Calculated properties

otherwise H-covered Si(001) with a (2×1) reconstruction, reaction SiCl3* + H* → SiCl2* + HCl(g) (elimination from an adsorbed fragment; the group's Cl leaves with the other site's H) at neighbouring atoms of two dimers in one row (Si-SiCl3 and Si-H), 2.36 nm² supercell; r2SCAN+rVV10 (remark: the path's product lies well above the lowest); change in zero-point energy on reaction to the separated products: -0.09 eV
α-cristobalite SiO2(101) with 4.9 single silanols per nm², reaction O-Mg(C5H5)* + NH3 → O-Mg(NH2)* + CpH (co-reactant's ligand exchange; following O-H* + MgCp2 → O-Mg(C5H5)* + CpH; the grafted Mg is bonded to one O and one OH of the surface), 1.63 nm² cell; r2SCAN+rVV10 (remark: other bonds change too); zero-point vibrational energy (ZPVE) correction to the reaction energy between separated reactants and separated products: 0.12 eV
Ge(110), with one H on each top Ge atom, etch step (*Ge)(*GeH)GeF2 + F2(g) → (*Ge)GeF3 + *GeHF (F2 breaking the Ge-Ge chain bond; once the site has reacted with 1 HF), 1.36 nm² cell; r2SCAN+rVV10; zero-point term in the energy of reaction, referenced to the separated reactants: 0.07 eV
clean Ru(0001), reaction WCl5 → WCl4* + Cl* (dissociative adsorption), 1.01 nm² supercell; r2SCAN+rVV10 (remark: other bonds change too); change in the product's energy relative to the separated reactants on including ZPE: 0.02 eV
H-terminated Si$_{0.5}$Ge$_{0.5}$(100)-(2×1) with one H per dimer atom, etch step (*Ge)2(*SiH)GeH + Br(g) → (*Ge)2(*SiH)Ge• + HBr(g) (Br• taking H), cell area 1.22 nm²; r2SCAN+rVV10 (remark: one random arrangement of the alloy; without the halogen atom's spin-orbit coupling); zero-point contribution to ΔE$_{rxn}$ from separated reactants to separated products: -0.04 eV
clean Rh(111) surface, etch step XeF2(g) → F (on 3 Rh) + XeF (on 1 Rh) (XeF2 breaking its Xe-F bond), 0.99 nm² supercell; r2SCAN+rVV10 (remark: r2SCAN+rVV10's magnetism here may be an artefact); zero-point correction to ΔE$_{r}$, infinitely separated reactants to product: -0.01 eV
borophosphosilicate glass with three B and two P to 14 Si (modelled as Si28B6P4O75), reaction Si-O + NH3 → Si-NH2 + H-O of one molecule with one Si-O bond, at one 1.61 Å bond picked as typical, with the attacked Si bonded to 4 O, and the leaving O to 2 Si at an angle of 139° to the bond; r2SCAN+rVV10 (remark: the glass is a bond-switching model; other bonds change too); reaction-energy zero-point correction ΔZPE (free gas and pristine glass as reference): 0.13 eV
clean W(110) surface, etch step Cl2(g) → 2 Cl (each on 3 W) (Cl2 breaking its Cl-Cl bond), 1.13 nm² supercell; r2SCAN+rVV10; zero-point correction to ΔE$_{r}$, infinitely separated reactants to product: 0.04 eV
hydroxylated monoclinic HfO$_{2}$($\bar{1}$11) with 2.3 terminal and 2.3 bridging OH/nm², reaction O-H* + HfCp2Cl2 → O-Hf(C5H5)2Cl* + HCl (first ligand exchange), 1.31 nm² supercell; r2SCAN+rVV10 (remark: the reference surface relaxed to a lower form; the surface rearranged as it relaxed); zero-point vibrational energy (ZPVE) correction to the reaction energy between separated reactants and separated products: -0.15 eV
a-Si$_{3}$N$_{4}$ surface model with 4.3 NH$_{2}$ sites and 4.3 NH sites per nm², etch step (*N)3Si(NH2) + HF(g) → (*N)2SiF(NH2) + *NH (HF breaking the Si-N back bond, with a neighbouring group of the surface as the proton's relay), reaction site: Si, initial bonds to N: 1.73, 1.73, 1.79 and 1.79 Å, bond broken: 1.79 Å, cell area: 1.16 nm²; r2SCAN+rVV10 (remark: its edge-sharing tetrahedra may be unusually reactive; one patch of a glass that a learned potential made; one site of one small amorphous model; the surface is metastable, as it has a lower form); zero-point term in the energy of reaction, referenced to the separated reactants: 0.13 eV
otherwise H-terminated 4H-SiC(0001) with bilayer steps, reaction BH3(g) → BH2* + H* (dissociative adsorption; BH2 goes to the C atom and H to the Si atom) at an atom of a step's edge and a top atom bonded to it (bare C and bare Si), 2.62 nm² supercell; r2SCAN+rVV10; change in the product's energy relative to the separated reactants on including ZPE: 0.14 eV